According to r2SCAN meta-GGA, Sr2Pt5Si3 (space group Ibam) has a volume of 19 Å³ per atom.